DFT results

Zr2Al3 (1 0 0) surface (No. 43), 4.8 Å thick film / N12 / E_vac − EF: 3.62 eV
ZrNbGa (1 0 0) surface (No. 139), 9.6 Å thick film / DFT (r2SCAN) / E_vac − EF: 3.74 eV
Nb2MoCo (Fm-3m), Cr substituting for Nb, 1 in 16 / DFT (PBEsol) / lattice parameter a: 6.217 Å / average distance from the dopant site to its 8 nearest neighbors: 2.664 Å / ΔV_atom/V_atom: -1.067 %
In2Ga2PAs3 (No. 6), neutral P_In center (site 2 of 4), 32-atom supercell, referenced to the pure elements / PET-OMat-S (machine-learned potential) / E_f: 1.80 eV